DFT results

α-silver antimony disulfide (C2/c), C2 before optimization; PET-OMat-S (machine-learned potential); formation energy from the elements -0.20 eV atom⁻¹; vs observed: AgSbS2 (phase not stated): formation enthalpy -103 kJ/mol (298 K, EMF)
CrPt4Au3 (I4/mmm); MACE-MPA-0 (machine-learned potential); formation energy from the elements -0.03 eV atom⁻¹
Ca2ScMoO6 (C2/m); r2SCAN meta-GGA (remark: doubtful: it includes the strain energy of another functional's geometry); formation energy from the elements -3.11 eV atom⁻¹
Mn8Sn (I4/mmm); r2SCAN meta-GGA; formation energy from the elements 0.52 eV atom⁻¹
W3S5Se (P3m1); HSE06+D3(BJ) (remark: doubtful: it includes the strain energy of another functional's geometry); formation energy from the elements -0.91 eV atom⁻¹
KSrSb (P63/mmc); HSE06 hybrid DFT; formation energy from the elements -0.88 eV atom⁻¹
La2TaPt4Si3 (P-4m2); GGA-PBEsol; formation energy from the elements -1.02 eV atom⁻¹
KCdBiBr6 (P312); HSE06 hybrid DFT; formation energy from the elements -1.18 eV atom⁻¹
Cd3HfSe2Br6 (P2_1/c); r2SCAN meta-GGA (remark: doubtful: it includes the strain energy of another functional's geometry); formation energy from the elements -1.23 eV atom⁻¹
Ru2NiSn3 (Cmmm); BEEF-vdW; formation energy from the elements -0.10 eV atom⁻¹
BiTeS (C2/m); GGA-PBEsol; formation energy from the elements -0.23 eV atom⁻¹
InSeBr (P3m1); rev-vdW-DF2; formation energy from the elements -0.76 eV atom⁻¹
Mg4CdZnS6 (P2/m); SCAN; formation energy from the elements -1.33 eV atom⁻¹
Au2SiSTe2 (I4mm); GGA-PBEsol; formation energy from the elements 0.04 eV atom⁻¹
Ta2WS2Se4 (P3m1); DFT-LDA (remark: doubtful: it includes the strain energy of another functional's geometry); formation energy from the elements -0.84 eV atom⁻¹
MoHf2Se3Te3 (P3m1); SG4 (remark: doubtful: it includes the strain energy of another functional's geometry); formation energy from the elements -0.81 eV atom⁻¹